Computed values

formula & space group & case & functional & remark & energy of substitution [eV] \\
\hline
Heusler MnRu$_2$Sb & - & point defect $\mathrm{Fe_{Mn}}$, on 1 of 8 sublattice sites & r2SCAN & - & 0.4 \\
monoclinic silver carbonate & - & point defect $\mathrm{Si_{C}}$, on 1 of 6 sublattice sites & SCAN+rVV10 & doubtful: it includes the strain energy of another functional's geometry & -3.4 \\
Y$_2$CoS$_2$Te$_2$O$_{14}$ & P$\bar{1}$ & point defect $\mathrm{Lu_{Y}}$, on 1 of 4 sublattice sites & HSE06 & doubtful: it includes the strain energy of another functional's geometry & 0.4 \\
α-iron disilicide & - & point defect $\mathrm{Co_{Si}}$, on 1 of 16 sublattice sites & MACE-MPA-0 (machine-learned potential) & - & 0.6 \\